Simulation summary

| Crystal | Space group | Case | Functional | Remark | Result |
|---|---|---|---|---|---|
| zincblende MgS | - | temperature: 300 | DFT-r2SCAN | - | lattice thermal conductivity in its best direction at 300 K by the Boltzmann equation in r2SCAN 43.22 W/(m K); mean lattice thermal conductivity with one isotope of each element at 300 K by the Boltzmann equation in r2SCAN 45.88 W/(m K); share of the heat-carrying phonons' scattering that is by four-phonon collisions at 300 K by the Boltzmann equation in r2SCAN 11.9 %; free path beyond which half of the heat is carried at 300 K by the Boltzmann equation in r2SCAN 65.6 nm; lattice thermal conductivity along a at 300 K by the Boltzmann equation in r2SCAN 43.22 W/(m K); lattice thermal conductivity along b at 300 K by the Boltzmann equation in r2SCAN 43.22 W/(m K) |
| orthorhombic Ag2SiTe2Se | Cmc21, No. 36 | - | HSEsol | - | static dielectric constant 10.7 |
| monoclinic Ge2Te3(001) surface | C2, No. 5 | - | r2SCAN+rVV10 | - | ionization potential 5.31 eV |
| Li2In3Ge3 | Imm2 | (021) surface | DFT-r2SCAN | - | surface energy 0.70 J/m2 |
| orthorhombic LaScO3 | - | - | DFT-r2SCAN | - | formation energy -3.83 eV/atom |
| triclinic CuGaGeSiAs2P2(1-11) surface | P1, No. 1 | - | DFT-r2SCAN | may be polar | surface energy 0.99 J/m2 |
| Y3GeSe2 | Immm | - | DFT-r2SCAN | - | resistivity at 300 K of a square wire 8 nm wide in r2SCAN, with any correction for spin-orbit coupling 33.0 μΩ cm; Drude lifetime of the electrons at 300 K in r2SCAN, with any correction for spin-orbit coupling 15.0 fs; phonon-limited resistivity at 77 K by Ziman's formula in r2SCAN, with any correction for spin-orbit coupling 3.00 μΩ cm; plasma energy in r2SCAN, with any correction for spin-orbit coupling 4.04 eV; rise of the phonon-limited resistivity with temperature at 300 K in r2SCAN, with any correction for spin-orbit coupling 0.362 % per K; ratio of the highest to the lowest resistivity by direction 1.23 |
| hexagonal FeWN2 | P63/mmc, No. 194 | - | DFT-r2SCAN | - | density 11.35 g/cm³; energy above competing phases 78 meV/atom; cohesive energy 5.88 eV/atom; states at Fermi level 0.22 per eV per atom |
| CaCuO2 | P4/mmm | - | r2SCAN+U+rVV10 with independent particles and r2SCAN+U+rVV10's gap, at long wavelengths | - | long-wave birefringence by independent particles 0.740; long-wave refractive index by independent particles 2.57 |
| orthorhombic Pb2HfSe4 | Pbam, No. 55 | - | r2SCAN+rVV10 | - | magnetic moment 0.00 μB/atom |
| orthorhombic Cs2WO4 | Pnma, No. 62 | - | DFT-r2SCAN | - | density 5.19 g/cm³; energy above competing phases -139 meV/atom; cohesive energy 5.33 eV/atom |
| AuAlO2 | R-3m | temperature: 300 | DFT-r2SCAN | - | lattice thermal conductivity along c at 300 K by the Boltzmann equation in r2SCAN 35.19 W/(m K) |
| MgCu3 | Pm-3m | - | DFT-r2SCAN | - | density 6.90 g/cm³; energy above competing phases 71 meV/atom; cohesive energy 3.37 eV/atom; states at Fermi level 0.30 per eV per atom |
| CO2-III | Cmce, No. 64 | - | DFT-HSE06 | - | calculated least direct gap 8.75 eV |
| Tl2Ru2O7 pyrochlore | - | - | DFT-r2SCAN | - | density 9.00 g/cm³; energy above competing phases -6 meV/atom; cohesive energy 4.37 eV/atom |
| MgAl2GeN4 | Pmn21 | temperature: 300 | Boltzmann equation in r2SCAN | - | mean lattice thermal conductivity at 300 K by the Boltzmann equation in r2SCAN 89.14 W/(m K); lattice thermal conductivity in r2SCAN at 300 K in the worst direction 83.4 W/(m K); ratio of the best direction's lattice thermal conductivity to the worst's at 300 K by the Boltzmann equation in r2SCAN 1.12; mean width of the phonons, as a share of their frequency, at 300 K by the Boltzmann equation in r2SCAN 0.30 %; share of the lattice thermal conductivity that is tunnelling between modes at 300 K by the Boltzmann equation in r2SCAN 0.26 % |